amorphous Al2O3 with 7.2 OH per nm², C atom (in C6H19AlN3; bonded to 3 H and N; C-N 1.48 Å; one of 2 alike) of reacted Al(NMe2)3 (turned into C6H19AlN3 (with H from the slab, on Al and O)), coverage 0.90 per nm²
functional: r2SCAN+rVV10
remark: one small patch, and a learned potential made the glass; the surface is metastable, as it has a lower form; other products may be lower
d_C-H: 1.09 Å
height along the surface normal, measured from the adsorbate-free slab's topmost heavy atom: 1.7 Å

amorphous HfO2 surface with OH at an areal density of 6.7 nm⁻², C atom (bonded to 2 H, O and C) of intact adsorbed SiMe3(OEt), 0.84 nm⁻² coverage
functional: r2SCAN+rVV10
remark: one small patch, and a learned potential made the glass
d_C-H: 1.09 Å
d_C-O: 1.45 Å
C–C bond length: 1.51 Å
height along the surface normal, measured from the adsorbate-free slab's topmost heavy atom: -0.9 Å

α-cristobalite SiO2(101) with 4.9 single silanols per nm², C atom (bonded to H, 2 C and Y; one of 15 alike) of intact adsorbed YCp3, coverage 0.61 per nm²
functional: r2SCAN+rVV10
d_C-H: 1.08 Å
C–C bond length: 1.41 Å
d_C-Y: 2.73 Å
height along the surface normal, measured from the adsorbate-free slab's topmost heavy atom: 3.5 Å

bare Rh(111) slab, C atom (in C4H4S; bonded to H and C, and to 2 Rh of the surface) of reacted thiophene (rearranged), 1.01 nm⁻² coverage
functional: r2SCAN+rVV10
remark: other products may be lower
d_C-H: 1.09 Å
C–C bond length: 1.46 Å
shortest C–Rh_surf bond distance: 2.00 Å
largest C(adsorbate)–Rh(surface) bond distance: 2.06 Å
height along the surface normal, measured from the adsorbate-free slab's topmost heavy atom: 1.7 Å

bare NiSi(010), in the setting Pnma, whose b is the shortest axis, C atom (bonded to H and 2 C, and to Ni of the surface; one of 2 alike) of intact adsorbed MgCp2, coverage 0.89 per nm²
functional: r2SCAN+rVV10
remark: the thin slab distorts; the surface is metastable, as it has a lower form; partly dissociated, with a bond stretched by over 18%; at best metastable, as a reacted form is lower
d_C-H: 1.08 Å
smallest bonded C–C distance: 1.39 Å
longest C–C bond length: 1.44 Å
adsorbate–surface C–Ni bond length: 2.34 Å
height along the surface normal, measured from the adsorbate-free slab's topmost heavy atom: 2.6 Å

bare Ir(111) slab, C atom (in C2H6N; bonded to 3 H and N; one of 2 alike) of the adsorbed product of the step Hf(NMe2)4 → Hf(NMe2)3* + NMe2*, 0.98 nm⁻² coverage
functional: r2SCAN+rVV10
remark: the product may have lower forms
d_C-H: 1.10 Å
d_C-N: 1.47 Å
height along the surface normal, measured from the adsorbate-free slab's topmost heavy atom: 2.7 Å

bare Ru(0001) slab, C atom (in C2H5S; bonded to 3 H and C) of the adsorbed product of the step EtSH → SEt* + H* (EtSH dissociates at a bond to H), 0.99 nm⁻² coverage
functional: r2SCAN+rVV10
remark: the product may have lower forms
d_C-H: 1.09 Å
C–C bond length: 1.51 Å
height along the surface normal, measured from the adsorbate-free slab's topmost heavy atom: 3.8 Å

(110) surface of molybdenum with a 2×1 superstructure of oxygen in threefold hollows at half-monolayer coverage, C atom (in CH3S; bonded to 3 H and S) of reacted MeSH (split into CH3S (on Mo) and H (on Mo)), 0.89 nm⁻² coverage
functional: r2SCAN+rVV10
remark: other products may be lower
d_C-H: 1.09 Å
d_C-S: 1.83 Å
height along the surface normal, measured from the adsorbate-free slab's topmost heavy atom: 2.3 Å

clean RuAl(110) slab, C atom (bonded to H and 2 C, and to Ru of the surface) of intact adsorbed Ru(EtCp)2, 1.00 nm⁻² coverage
functional: r2SCAN+rVV10
remark: partly dissociated, with a bond stretched by over 18%; at best metastable, as a reacted form is lower
d_C-H: 1.10 Å
smallest bonded C–C distance: 1.43 Å
longest C–C bond length: 1.46 Å
adsorbate–surface C–Ru bond length: 2.14 Å
height along the surface normal, measured from the adsorbate-free slab's topmost heavy atom: 2.0 Å

Cl-covered Si(100)-p(2×1) with all dimers doubly occupied (one Cl per dimer Si), C atom (in C6H10; bonded to 2 H and 2 C; one of 2 alike) of reacted 3-hexyne (turned into C6H10Cl (with Cl from the slab, on Si)), 0.85 nm⁻² coverage
functional: r2SCAN+rVV10
remark: other products may be lower
d_C-H: 1.09 Å
smallest bonded C–C distance: 1.52 Å
longest C–C bond length: 1.53 Å
height along the surface normal, measured from the adsorbate-free slab's topmost heavy atom: 1.0 Å

bare β-Si3N4(0001), C atom (in C2H5Zn; bonded to 3 H and C) of reacted ZnEt2 (split into C2H5Zn (on N and Si) and C2H5 (on Si)), coverage 0.67 per nm²
functional: r2SCAN+rVV10
remark: the surface is metastable, as it has a lower form; other products may be lower
d_C-H: 1.09 Å
C–C bond length: 1.54 Å
height along the surface normal, measured from the adsorbate-free slab's topmost heavy atom: 2.6 Å

clean surface of InGaZnO4 in the amorphous phase, C atom (bonded to 3 H and Si; one of 3 alike) of intact adsorbed SiMe3(NMe2), 0.86 nm⁻² coverage
functional: r2SCAN+rVV10
remark: one small patch, and a learned potential made the glass
d_C-H: 1.09 Å
d_C-Si: 1.86 Å
height along the surface normal, measured from the adsorbate-free slab's topmost heavy atom: 1.1 Å